Computed values

DFT (PBEsol) run on La₄Ga₂N₅ in C2/m finished: density of states within about 0.4 eV of the Fermi energy = 0.127 states/eV per atom
DFT (r2SCAN) run on Ti5MoN6 in C2/m finished: density of states within about 0.4 eV of the Fermi energy = 0.432 states/eV per atom